DFT-LDA run on 180°-twisted (antiparallel) SnS2 bilayer whose stacking slides from AbC AcB to AbC BaC, stacking written from the bottom layer up, anion sites capitalized (remark: not checked against measurements) finished: 2D elastic tensor component C11 of one layer = 77.5 N/m, 2D elastic tensor component C12 of one layer = 18.6 N/m
rev-vdW-DF2 on r²SCAN+rVV10 geometries run on one W atom on defect-free freestanding single-layer 1T-HfS2 (remark: not checked against measurements) finished: penetration barrier through the sheet from the landing site = 2.23 eV
r²SCAN run on amorphous 2:1:3 indium-gallium-zinc oxide, In atom (bonded to 7 O; 3.86 Å from the defect) at interstitial H (charge -1; as H on metal; nearest metals Zn at 1.6 Å, Zn at 1.9 Å, Zn at 2.1 Å, Zn at 2.3 Å and Zn at 3.0 Å) (remark: not checked against measurements; a learned potential made the glass; usually not the lowest form at this charge; without the cell's charged background, about 0.2 eV higher per unit of positive charge; with the core hole its sign may differ) finished: initial-state In 1s core-level shift (CLS) from the mean In binding energy in the defect-free film = -0.22 eV, In 1s binding energy shift in the initial-state approximation, relative to the same atom without the defect = 0.04 eV
r²SCAN-D4//ωB97X-D3(BJ) run on AlFCl + Cl⁺ + 2e⁻ channel in the electron ionization of gas-phase AlFCl2 (remark: not checked against measurements) finished: reaction threshold energy from thermochemistry at 0 K = 17.91 eV
ωB97M-V//r²SCAN+rVV10 run on silicon (100)-(2×1) with a single chlorine on each dimer atom, etch step (*Si)GeCl3 + Cl2(g) → *SiCl + GeCl4(g) (Cl2 breaking the last Ge-Si back bond; once the site has reacted with 2 Cl2; Ge in place of the reacting Si atom), surface area of 1.18 nm² per cell (remark: not checked against measurements; includes the strain of a crowded layer) finished: energy of reaction between the separated reactants and the separated products = -3.63 eV
r²SCAN run on In2O3 (Ia-3) with La on 3.12% of the In sites (9.5×10²⁰ cm⁻³), periodic array of neutral dopants, site beside 6 O, at the undoped r2SCAN lattice, site symmetry 2, no spin-orbit coupling (remark: not checked against measurements; another form is close in energy, and other methods may prefer it) finished: number of delocalized host-band carriers per dopant atom = 0.00
transition-state theory on r²SCAN+rVV10 run on bare W(110) surface, AlCl3 adsorbed on a full inhibitor layer of aniline (bound by aniline → C6H6N* + ½ H2; 2.0 per nm²), less one molecule per cell,, A = 1.48 nm² per cell (remark: not checked against measurements; with estimated vibrations) finished: kB T² d ln k_des/dT for molecular desorption at 250 °C = 2.99 eV, log10 of the prefactor of molecular desorption in s⁻¹ at 250 °C = 16.7, log10 of the rate coefficient for molecular desorption in s⁻¹ at 150 °C = -19.0, log10 of the rate coefficient for molecular desorption in s⁻¹ at 250 °C = -12.1, log10 of the rate coefficient for molecular desorption in s⁻¹ at 350 °C = -7.5
RPBE on r²SCAN geometries run on B_Ta in a-Ru50Ta50, mean of the per-site values (remark: not checked against measurements; a learned potential made the glass; only 1 site gave a value; sites were chosen for an easy hop of the host's atom) finished: migration barrier into a neighboring Ta vacancy = 0.84 eV